## Cd2OS [Cm], (010) surface, 7.7 Å film
DFT (PBEsol) results
E_surf: 0.50 J m-2

## CoPtGe(11-20) slab [P3m1, trigonal], 8.1-Å-thick slab
DFT (PBEsol) results
E_surf: 1.58 J m-2